Computed values

r²SCAN predicts that a Ga atom (with a share of the trapped electrons; neighbours O at 1.91, 1.92 and 1.95 Å; nearest metal Ga at 2.54 Å; 4.11 Å from the defect) at an O vacancy holding one H (charge -1; as H on metal; the missing O was bonded to 1 In, 1 Ga and 2 Zn; nearest metals Ga at 1.9 Å, In at 2.2 Å, Zn at 2.2 Å, Zn at 2.7 Å and Zn at 3.6 Å) in a-InGaZnO4 (cooling rate 270 K/ps) (remark: a learned potential made the glass; it may ionize in a larger cell; metals trap two of the electrons, and in HSE06 such forms are almost never as stable as charge +1) has a change in s-orbital occupation in the atomic sphere relative to the same atom in the defect-free structure of 0.12.